{"compound": "dissociation of adsorbed CH3NH2 into adsorbed CH2NH2 and H on the Co/Si-terminated CoSi2(110) surface", "method": "harmonic transition-state theory on optB88-vdW//rev-vdW-DF2", "remark": "the same calculation in rev-vdW-DF2 missed its lab check on barriers", "log10 of the forward rate constant in s⁻¹ (200 °C)": -0.2, "log10 of the forward rate constant in s⁻¹ (300 °C)": 1.9, "log10 of the forward rate constant in s⁻¹ (400 °C)": 3.4, "log10 of the backward rate constant in s⁻¹ (300 °C, per site at unit coverages)": 3.1, "log10 of the reaction probability per collision from the gas (300 °C)": -4.7}
{"compound": "the reaction AlH(CH3)2* → AlH(CH3)* + CH3* on Al/Sc-terminated Al3Sc(111) precovered with 16.4 Al per nm²", "system": "1.16 nm² cell", "method": "harmonic transition-state theory on RPBE//rev-vdW-DF2", "remark": "the surface itself rearranges; the layer rearranges into a lower form than its reference; an adsorbed state may be short-lived; counts from the reactant's rearranged layer", "log10 of the forward rate constant in s⁻¹ (200 °C)": 5.7, "log10 of the forward rate constant in s⁻¹ (300 °C)": 6.8, "log10 of the forward rate constant in s⁻¹ (400 °C)": 7.5}
{"compound": "reaction Ru(EtCp)* → Ru* + (EtCp)* on Ru(0001)", "method": "harmonic transition-state theory on optB88-vdW//rev-vdW-DF2", "remark": "the same calculation in rev-vdW-DF2 missed its lab check on barriers; DFT didn't follow the whole path", "log10 of the forward rate constant in s⁻¹ (200 °C)": 1.2, "log10 of the forward rate constant in s⁻¹ (300 °C)": 3.1, "log10 of the forward rate constant in s⁻¹ (400 °C)": 4.4, "log10 of the backward rate constant in s⁻¹ (300 °C, per site at unit coverages)": 4.5}
{"compound": "CH3CH2OH* dissociation to CH3CHOH* + H* on Cl/Rh(111) with 6.0 Cl atoms/nm²", "system": "slab cell with a surface area of 1.01 nm²", "method": "harmonic transition-state theory on RPBE//rev-vdW-DF2", "log10 of the forward rate constant in s⁻¹ (200 °C)": 1.6, "log10 of the forward rate constant in s⁻¹ (300 °C)": 3.4, "log10 of the forward rate constant in s⁻¹ (400 °C)": 4.7, "log10 of the backward rate constant in s⁻¹ (300 °C, per site at unit coverages)": 9.7}
{"compound": "the reaction Ni(acac)2* → Ni(acac)* + acac* on Ni/Si-terminated NiSi(111) precovered with 1.3 acac per nm²", "system": "1.54 nm² cell, acac: acetylacetonate", "method": "harmonic transition-state theory on r²SCAN+rVV10//rev-vdW-DF2", "remark": "the same calculation in rev-vdW-DF2 missed its lab check on clean surfaces' barriers; the saddle has no imaginary mode on a rigid slab; may be too fast, as any rise to the separated fragments isn't counted; DFT didn't follow the whole path", "log10 of the forward rate constant in s⁻¹ (200 °C)": 9.6, "log10 of the forward rate constant in s⁻¹ (300 °C)": 10.0, "log10 of the forward rate constant in s⁻¹ (400 °C)": 10.4, "log10 of the reaction probability per collision from the gas (300 °C, if the layer doesn't block it)": 0.0}
{"compound": "MoOBr4* dissociation to MoOBr3* + Br* at the (321) surface of molybdenum", "method": "harmonic transition-state theory on RPBE//rev-vdW-DF2", "log10 of the forward rate constant in s⁻¹ (200 °C)": 12.3, "log10 of the forward rate constant in s⁻¹ (300 °C)": 12.3, "log10 of the forward rate constant in s⁻¹ (400 °C)": 12.3, "log10 of the backward rate constant in s⁻¹ (300 °C, per site at unit coverages)": -8.9, "log10 of the reaction probability per collision from the gas (300 °C)": 0.0}
{"compound": "the reaction SiBrI* → SiI* + Br* on Si-terminated Mo3Si(110)", "method": "harmonic transition-state theory on r²SCAN+rVV10//rev-vdW-DF2", "remark": "the same calculation in rev-vdW-DF2 missed its lab check on barriers", "log10 of the forward rate constant in s⁻¹ (200 °C)": 8.5, "log10 of the forward rate constant in s⁻¹ (300 °C)": 9.3, "log10 of the forward rate constant in s⁻¹ (400 °C)": 9.8, "log10 of the backward rate constant in s⁻¹ (300 °C, per site at unit coverages)": 8.8}
{"compound": "SiI2(ads) → SiI(ads) + I(ads) on TiSi2(111) (C54 phase, Si termination, Si precoverage 17.6 nm⁻²)", "system": "slab cell with a surface area of 1.36 nm²", "method": "harmonic transition-state theory on RPBE//rev-vdW-DF2", "remark": "the surface itself rearranges; the layer rearranges into a lower form than its reference; the layer has a lower arrangement that the search missed; the search may have missed a lower arrangement of the layer", "log10 of the forward rate constant in s⁻¹ (200 °C)": 5.5, "log10 of the forward rate constant in s⁻¹ (300 °C)": 6.8, "log10 of the forward rate constant in s⁻¹ (400 °C)": 7.7, "log10 of the backward rate constant in s⁻¹ (300 °C, per site at unit coverages)": 4.7}
{"compound": "reaction HfCl* + H* → Hf* + HCl* on Si-terminated HfSi(210) (axes b < c < a)", "method": "harmonic transition-state theory on RPBE//rev-vdW-DF2", "remark": "freeing the products takes more than this barrier; no saddle, and the path may rise further; a reactant or product has no intact minimum", "log10 of the forward rate constant in s⁻¹ (200 °C, per site at unit coverages)": -11.7, "log10 of the forward rate constant in s⁻¹ (300 °C, per site at unit coverages)": -7.2, "log10 of the forward rate constant in s⁻¹ (400 °C, per site at unit coverages)": -3.9}
{"compound": "adsorbed TaBr5 + adsorbed Si → adsorbed TaBr4 + adsorbed SiBr on Si-terminated TaSi2(10-12)", "method": "harmonic transition-state theory on rev-vdW-DF2", "remark": "this method missed its lab check on barriers; the barrier may be far too high, as the path may not begin at the reactant's lowest pose", "log10 of the forward rate constant in s⁻¹ (200 °C, per site at unit coverages)": 0.9, "log10 of the forward rate constant in s⁻¹ (300 °C, per site at unit coverages)": 3.0, "log10 of the forward rate constant in s⁻¹ (400 °C, per site at unit coverages)": 4.5, "log10 of the backward rate constant in s⁻¹ (300 °C, per site at unit coverages)": -3.8}
{"compound": "reaction Ir(cod)(Cp)* + O* → Ir(cod)* + cyclo[CH(O)CHCHCHCH]* on Ir(111)", "system": "cod: 1,5-cyclooctadiene", "method": "harmonic transition-state theory on RPBE//rev-vdW-DF2", "remark": "the path may rise further; only an estimate, as no saddle converged", "log10 of the forward rate constant in s⁻¹ (200 °C, per site at unit coverages)": -8.1, "log10 of the forward rate constant in s⁻¹ (300 °C, per site at unit coverages)": -4.4, "log10 of the forward rate constant in s⁻¹ (400 °C, per site at unit coverages)": -1.7, "log10 of the backward rate constant in s⁻¹ (300 °C, per site at unit coverages)": -19.1}
{"compound": "Ta(NH3)Cl* dissociation to Ta(NH2)Cl* + H* over ε-TaN(10-11) with N termination", "method": "harmonic transition-state theory on rev-vdW-DF2", "remark": "this method missed its lab check on barriers", "log10 of the forward rate constant in s⁻¹ (200 °C)": 7.9, "log10 of the forward rate constant in s⁻¹ (300 °C)": 8.6, "log10 of the forward rate constant in s⁻¹ (400 °C)": 9.1, "log10 of the backward rate constant in s⁻¹ (300 °C, per site at unit coverages)": -5.1}